DFT results

SrCa3Cl4Br4 in Cm by DFT (PBEsol) → bulk modulus 25 GPa
BaCu2 in P6/mmm by DFT (PBEsol) → bulk modulus 46 GPa
HfNbWAl9 in Fmm2 by DFT (PBEsol) → bulk modulus 133 GPa
CaCuGeSi2 in I4mm by PET-OMat-S (machine-learned potential) → bulk modulus 74 GPa
YInBr6 in C2 by MACE-MPA-0+D3(BJ) (machine-learned potential) → bulk modulus 11 GPa
BaScPdCd in R3m by DFT (PBEsol) → bulk modulus 38 GPa
MoRu2Co in P4/mmm by DFT (PBEsol) → bulk modulus 313 GPa
BeHgSn2As4 in I-42m by DFT (PBEsol) → bulk modulus 62 GPa
Ir3Si in I4/mcm by r2SCAN meta-GGA → bulk modulus 326 GPa
TaW3Mo4 in Pmm2 by DFT (PBEsol) → bulk modulus 283 GPa
Na2TlBiI6 in R3 by PET-OMat-S (machine-learned potential) → bulk modulus 12 GPa
SrIrZn2 in R3m by HSE12s → bulk modulus 63 GPa
Mg4Cd2Te3S3 in P1 by DFT (PBEsol) → bulk modulus 46 GPa
MnCuGa in P63/mmc by SevenNet-l3i5 (machine-learned potential) → bulk modulus 79 GPa
La3ScSe4O4 in C2 by MACE-MPA-0 (machine-learned potential) → bulk modulus 81 GPa
SrIn2S2Se2 in Cccm by DFT (PBEsol) → bulk modulus 34 GPa